When a pair made of Mn on a lattice site and a lattice vacancy in body-centered cubic Mo (at the energy minimum of the migration path) is calculated with GGA-PBEsol (remark: a rival form or path lies close; this method missed its lab check), the lowest principal value of the force dipole tensor (positive when it dilates the crystal) is -16.4 eV, the intermediate eigenvalue of the elastic dipole tensor (positive for lattice expansion) is -16.4 eV and the largest principal value of the elastic dipole tensor (positive for lattice expansion) is -15.8 eV.

We ran rev-vdW-DF2 on CH3CNCH2 adsorbed on Al-terminated θ-CuAl2(001) and found that its q_ads (Bader) is -1.55 e, its ΔΦ (after minus before adsorption) at one adsorbate per 1.46 nm² is -0.37 eV and its largest harmonic frequency of the adsorbed species is 3127 cm⁻¹.

When a Ga atom (bonded to 5 O; 3.17 Å from the defect) at interstitial H (charge -1; as H on metal; nearest metals Ga at 1.6 Å, In at 1.9 Å, Ga at 2.7 Å, Zn at 3.1 Å and Ga at 3.2 Å) in amorphous multicomponent oxide with In, Ga and Zn cations in a mole ratio of 2:2:1 is calculated with HSE06 on r2SCAN geometries (remark: such values missed their lab check; a learned potential made the glass; usually not the lowest form at this charge), the ⁷¹Ga QCC (C_Q) is 15.5 MHz.

We ran DFT-LDA on strontium-doped ZrO₂ in the polar Pca2_1 phase, Sr on 6.25% of cation sites with compensating V_O on 3.12% of O sites ((111) film, 0% biaxial strain, Zr₃₀Sr₂O₆₂ SQS cell, single domain, axis 1 = long axis, axis 3 ∥ P (fluorite reference)) (remark: not checked against measurements) and found that its elastic tensor component C44 is 81 GPa, its elastic tensor component C55 is 76 GPa and its elastic tensor component C66 is 102 GPa.

We ran r²SCAN on an O atom (bonded to 1 In and 2 Ga; 1.66 Å from the defect) at interstitial H (charge -1; as a hydroxyl; nearest metals Zn at 2.4 Å, Ga at 2.4 Å, Ga at 2.5 Å, Ga at 2.6 Å and In at 2.7 Å) in a-InGaZnO₄ (low density, 5.53 g/cc) (remark: not checked against measurements; a learned potential made the glass; metals trap two of the electrons, and in HSE06 such forms are almost never as stable as charge +1; includes a lasting rearrangement of the glass; without the cell's charged background, about 0.2 eV higher per unit of positive charge; with the core hole its sign may differ) and found that its initial-state ΔBE(O 1s) vs. the O mean in the defect-free film is 0.50 eV and its initial-state contribution to the O 1s binding energy shift, referenced to the same atom with no defect present is -0.03 eV.

We ran GGA-PBEsol on pseudomorphic Fe/Ag(111) (remark: the same calculation in r2SCAN+rVV10 missed its lab check on wetting) and found that its ΔE per atom for adding monolayer 1 from unstrained bulk metal (< 0 for wetting) is 1.44 eV, its formation energy per atom of monolayer 2 relative to the unstrained bulk metal is 0.07 eV, its formation energy per atom of monolayer 3 relative to the unstrained bulk metal is 0.56 eV, its change in surface free energy from the first ML at 0 K, with the metal chemical potential set to the bulk metal is 3.23 J/m², its monolayer binding energy per adatom, relative to atoms in vacuum, for the first ML (> 0 if bound) is 4.22 eV and its E_buried − E_overlayer per film atom, for the first monolayer under the top substrate layer is -0.45 eV.

We ran ωB97M-V/SMD//B3LYP-D4 on HOCl-induced Ge–Ge bond oxidation in a Ge(GeH₃)(OH)₂-GeH₃ cluster modeling elemental Ge under aqueous conditions (3 additional explicit water molecules, 1 M etchant, stepwise oxidation) (remark: this method missed its lab check) and found that its G(reactant complex) − G(separated reactants) at 25 °C is 14.2 kJ mol⁻¹, its G(TS1) − ΣG(isolated reactants) at 25 °C (Ge–O bond formation and 3 H transfers) is 75.5 kJ mol⁻¹, its free energy of the adduct intermediate relative to the isolated reactants at 25 °C is 20.6 kJ mol⁻¹, its Gibbs energy of the second transition state relative to the separated reactants (Ge-O forms, Ge-Ge breaks and O-Cl breaks, 25 °C) is 103.8 kJ/mol and its Gibbs free energy of the product complex relative to the separated reactants at 25 °C is -296.3 kJ mol⁻¹.

We ran transition-state theory on rev-vdW-DF2//r2SCAN+rVV10 on W(CO)6 adsorbed on a-Al₂O₃ (7.2 OH/nm²) (1.11 nm² surface unit cell) (remark: not checked against measurements; includes a surface proton's move; one patch of a glass that a learned potential made; the slab has a lower form) and found that its molecular desorption activation energy from the local Arrhenius slope at 250 °C is 0.49 eV, its decadic logarithm of the molecular desorption rate constant in s⁻¹ at 150 °C is 11.4 and its decadic logarithm of the molecular desorption rate constant in s⁻¹ at 250 °C is 12.5.

We ran rev-vdW-DF2 on an ordered monolayer of the carboxylic acid C13H26O2 (R-COOH → RCOO* + ½ H2, R = dodecyl) on bare (111)-oriented gold surface (3.92 × 10¹⁴ molecules/cm², 2 per cell) (remark: not checked against measurements; without the herringbone reconstruction) and found that its SAM formation energy per molecule vs the unfunctionalized surface and gas-phase precursor (negative if exothermic) is -0.65 eV, its areal reaction energy ΔE/A (uncoated surface and gas as reference, ΔE < 0 favorable) is -2.5 eV/nm² and its work function of the bare surface is 5.49 eV.

When gaseous SnCl(NH2)2 (name: diamidochlorotin) is calculated with binary-encounter-Bethe (BEB) theory on Hartree-Fock orbitals with an ωB97M-V threshold (remark: not checked against measurements), the total electron-impact ionization cross section Q_ion(10 eV) is 0.226 Å², the total electron-impact ionization cross section Q_ion(12 eV) is 0.605 Å², the total electron-impact ionization cross section Q_ion(15 eV) is 2.10 Å², the total electron-impact ionization cross section Q_ion(20 eV) is 4.81 Å², the total electron-impact ionization cross section Q_ion(30 eV) is 8.50 Å² and the total electron-impact ionization cross section Q_ion(50 eV) is 11.4 Å².

When atomic Cl adsorbed on Si0.5Ge0.5(100), with OH on each dimer's Si and H on its Ge, on alternate sides of the row (coverage 0.82 per nm²) is calculated with r2SCAN+rVV10 (remark: one random arrangement of the alloy; a bond of the surface opens), the shortest Cl_ads–Si_surf bond distance is 2.08 Å.

When an isolated system of one neutral potassium atom and one neutral manganese atom (lowest electronic state found, unrestricted calculation) is calculated with scalar-relativistic r2SCAN, the number of unpaired electrons (n_α − n_β) at r = 0.5 Å is 0.00, the number of unpaired electrons (n_α − n_β) at r = 0.6 Å is 0.00, the number of unpaired electrons (n_α − n_β) at r = 0.7 Å is 0.00, the number of unpaired electrons (n_α − n_β) at r = 0.8 Å is 0.00, the number of unpaired electrons (n_α − n_β) at r = 0.9 Å is 0.00 and the number of unpaired electrons (n_α − n_β) at r = 1 Å is 2.

When the Ru(101̄1) surface covered with Me-amd ligands (1.59 nm² cell, Me-amd: N,N'-dimethylacetamidinate) is calculated with RPBE//rev-vdW-DF2 (remark: not checked against measurements; at best metastable in rev-vdW-DF2; a forced packing, past saturation), the average formation energy ΔE_form per adsorbed species at 5.0 adsorbates/nm², with gaseous CH₄, NH₃ and H₂ as references is 7.51 eV.

When Rh(CH2CHCH2)3 adsorbed on Rh(111) precovered with 5.1 O per nm² (1.57 nm² cell) is calculated with optB88-vdW//rev-vdW-DF2 (remark: the same calculation in rev-vdW-DF2 missed its lab check on clean surfaces), the surface binding energy of the adsorbate, E_b (negative if bound) is -1.41 eV.

When the PtCl(CO)₂ + CH₃Cl abstraction channel of the gas-phase PtCl₂(CO)₂ + CH₃ reaction is calculated with transition-state theory with Eckart tunneling on ωB97M-V//ωB97X-D3(BJ) (remark: not checked against measurements; strong spin-orbit coupling is left out), the log10 of the high-pressure-limit rate constant (cm³ molecule⁻¹ s⁻¹) at 100 °C is -19.3, the log10 of the high-pressure-limit rate constant (cm³ molecule⁻¹ s⁻¹) at 200 °C is -17.8, the log10 of the high-pressure-limit rate constant (cm³ molecule⁻¹ s⁻¹) at 300 °C is -16.8 and the log10 of the high-pressure-limit rate constant (cm³ molecule⁻¹ s⁻¹) at 400 °C is -16.1.

When trisilylamine adsorbed on amorphous HfO2 with 6.7 OH per nm² (0.84 intact molecules per nm²) is calculated with r2SCAN+rVV10 (remark: one small patch, and a learned potential made the glass), the distortion energy of the surface on adsorption is 0.03 eV, the E(adsorbate in adsorbed geometry) − E(relaxed free adsorbate) is 0.05 eV, the adsorbate-surface interaction energy E_int at the adsorbed geometry is -0.91 eV and the change in nonlocal dispersion energy on adsorption is -0.50 eV.

When the reaction N-H* + Si2Cl6 → N-Si(SiCl3)Cl2* + HCl on a-Si₃N₄ surface bearing 4.3 NH₂ groups and 4.3 NH groups per nm² (1.16 nm² surface unit cell) is calculated with ωB97M-V//r2SCAN+rVV10 (remark: not checked against measurements; its edge-sharing tetrahedra may be unusually reactive; one patch of a glass that a learned potential made; the slab has a lower form), the ΔE_r for non-interacting reactants going to non-interacting products is -0.47 eV.

We ran PBEsol ΔSCF on HSE06 geometries on an N atom (bonded to 2 Al at 1.89 to 1.92 Å and 2 Ga at 1.94 to 1.96 Å; 1.9 Å from the defect's centre; 1.3 Å into the Al0.25Ga0.75N from the interface at the metal face (0001) of Al0.25Ga0.75N) at an Al dangling bond (backed by three N) (charge 0; spin moment 1 μB; 0.7 Å into the Al0.25Ga0.75N from the interface at the metal face (0001) of Al0.25Ga0.75N) in a stack of Si3N4 on the polar faces of Al0.25Ga0.75N (remark: atoms' shifts narrowly missed their lab check; one small model of the interface; the mean of any spin-split line) and found that its E_B(N 1s, with defect) − E_B(N 1s, same atom without defect) is -0.01 eV.

We ran HISS on an O vacancy near the interface of amorphous Al2O3 on amorphous In3GaZn2O8 (2.8 Å into the amorphous In3GaZn2O8 from interface 2, at a site bonded to 1 Ga + 1 In + 1 Zn) (remark: one site in one model; includes a wider rearrangement of the stack; not converged with the cell's size; a lower structure may be missing; the same calculation in HSE06 missed its lab check) and found that its effective correlation energy U (negative for negative-U behavior), charge state +1 is -1.04 eV.

When gaseous Mn(CO)3 (name: tricarbonylmanganese) is calculated with ωB97M-V//ωB97X-D3(BJ), the ground-state 2S + 1 value is 4.

We ran r2SCAN-D4//ωB97X-D3(BJ) on the gas-phase dissociative electron attachment e⁻ + Ru(Me-amd) → Ru⁻ + Me-amd (Me-amd: N,N'-dimethylacetamidinato) (remark: not checked against measurements; a ground state's spin is unsure; an atom's spin-orbit lowering may be too small) and found that its thermochemical threshold E_th(0 K) is 1.86 eV.

We ran DFT-LDA on polar orthorhombic (Pca21) HfO₂ with 12.5% Ce on the cation sites, the dopants clustered on neighbouring sites (stress: 0, cell: Hf₂₈Ce₄O₆₄, polarization switching: homogeneous, path: via tetragonal) (remark: the same calculation in r2SCAN+rVV10 missed its lab check; real films switch at far lower fields) and found that its intrinsic switching field from the maximum slope of the energy path, forward is 12.8 MV/cm and its ideal coercive field from the steepest point of the switching energy profile, backward is 12.9 MV/cm.

When a Ga atom (neighbours O at 1.83, 1.88 and 1.89 Å; H at 1.55 Å; nearest metal In at 2.89 Å; 1.55 Å from the defect) at an O vacancy holding one H (charge -1; as H on metal; the missing O was bonded to 2 Ga and 1 Zn; nearest metals Ga at 1.6 Å, Zn at 2.0 Å, In at 3.0 Å, Zn at 3.2 Å and Zn at 3.4 Å) in amorphous In-Ga-Zn oxide (In:Ga:Zn = 1:1:2) is calculated with HSE06 on r2SCAN geometries (remark: such values missed their lab check; a learned potential made the glass; it may ionize in a larger cell; metals trap two of the electrons, and in HSE06 such forms are almost never as stable as charge +1; includes a lasting rearrangement of the glass), the ⁷¹Ga QCC (C_Q) is -23.5 MHz and the quadrupole asymmetry parameter η is 0.63.

When the reaction HfCp(NMe2)3 → C11H22HfN3* + H* (by C-H scission; HfCp(NMe2)3 = (cyclopentadienyl)tris(dimethylamido)hafnium) at a full inhibitor layer of pyrrole (bound by pyrrole → C4H4N* + ½ H2; 4.7 per nm²), less one molecule per cell, on W (110), bare (1.48 nm² surface unit cell) is calculated with r2SCAN+rVV10 (remark: not checked against measurements; a product has no bond to the surface, and might desorb), the energy change of reaction from isolated reactants to adsorbed products is -0.45 eV.

We ran HSE06 on r2SCAN geometries on an O atom (bonded to 1 In and 2 Ga; 3.32 Å from the defect) at an O vacancy (charge 0; the missing O was bonded to 3 In and 1 Ga; nearest metals In at 1.4 Å, Ga at 2.1 Å, In at 2.3 Å, In at 2.6 Å and Zn at 3.3 Å) in amorphous multicomponent oxide with In, Ga and Zn cations in a mole ratio of 3:2:1 (remark: such values missed their lab check; a learned potential made the glass; it may ionize in a larger cell) and found that its ¹⁷O C_Q is 6.17 MHz.

When Hf-site P in 1T-HfS₂ [P3̄m1] is calculated with HSE (remark: this charge state isn't settled), the shortest P–S separation, defect charge +1 is 2.26 Å, the off-center distance of the P dopant, charge state +1 is 0.00 Å, the shortest P–S separation, defect charge -1 is 2.40 Å and the off-center distance of the P dopant, charge state -1 is 0.01 Å.

When amorphous indium gallium zinc oxide (In:Ga:Zn = 4:1:1 in atomic ratio) with interstitial fluorine (fluoride site in the -1 state, F bound to 3 In (2.16, 2.26, 2.38 Å), E_F at the CB edge, vs. ½F₂) is calculated with DD-PBE0 (remark: a learned potential made the glass; not checked against measurements; one site in one model), the defect formation energy, q = -1 is -3.07 eV.

We ran optB88-vdW//rev-vdW-DF2 on the reaction Mo(N(CH3)2)4* → Mo(N(CH3)2)3* + N(CH3)2* on Si-terminated tetragonal MoSi2(112) precovered with 6.1 Cl per nm² (1.65 nm² cell) (remark: the same calculation in rev-vdW-DF2 missed its lab check on clean surfaces' barriers; the surface itself rearranges; the layer rearranges into a higher form than its reference, and a lower one may exist; the search may have missed a lower arrangement of the layer; may include a further rebuilding of the surface; any barrier to entering the layer is left out) and found that its transition-state energy relative to the gas-phase reactant is -0.14 eV.

We ran r2SCAN ΔSCF on r2SCAN+rVV10 geometries on a C atom (bonded to 3 H and N; one of 2 alike) of intact adsorbed SiMe3(NMe2) on clean TiN(100) (adsorption density 0.86 nm⁻²) (remark: not checked against measurements; the hole is probably overscreened in this small cell) and found that its C 1s core-level shift vs. C bound to 3 H and N in gas-phase DMATMS after adding the work function of the adsorbate-free surface is -1.36 eV and its electronic relaxation component of the C 1s core-electron binding energy (CEBE) shift from C coordinated by 3 H and one N in gas-phase N,N-dimethyltrimethylsilylamine, corrected by adding the adsorbate-free substrate's work function is -2.20 eV.

We ran PBEsol (partly with r2SCAN force constants) + T-matrix and Boltzmann transport on Ir on a lattice site in diamond cubic Si (charge state +1, free-carrier scattering neglected, defect concentration 1 × 10²⁰ cm⁻³) (remark: the same calculation in r2SCAN missed its lab check on dopants that give free carriers; from a small supercell, whose images affect the defect strongly) and found that its lattice contribution to the thermal conductivity at 200 K is 65.1 W/m-K, its lattice contribution to the thermal conductivity at 400 K is 39.9 W/m-K and its lattice contribution to the thermal conductivity at 600 K is 29.2 W/m-K.

We ran DFT-LDA on lanthanum-doped HfO₂ in the polar Pca2_1 phase, La on 6.25% of cation sites with compensating V_O on 1.56% of O sites ((001) thin film under -1% biaxial strain, one quasirandom Hf₃₀La₂O₆₃ supercell) (remark: not checked against measurements) and found that its calculated E_gap (counting any defect levels) is 3.50 eV.

When the step in which adsorbed CH₂CHC(O)CHCCHC and adsorbed O react to give adsorbed CHCHC(O)CHCCHC and adsorbed OH on Ni(111) is calculated with harmonic transition-state theory on r2SCAN+rVV10//rev-vdW-DF2 (remark: the same calculation in rev-vdW-DF2 missed its lab check on barriers), the log10 k_fwd (s⁻¹ per site, unit coverages) at 200 °C is -0.1, the log10 k_fwd (s⁻¹ per site, unit coverages) at 300 °C is 2.2, the log10 k_fwd (s⁻¹ per site, unit coverages) at 400 °C is 3.8 and the log10 of the reverse reaction rate per site in s⁻¹ at unit coverages and 300 °C is 3.1.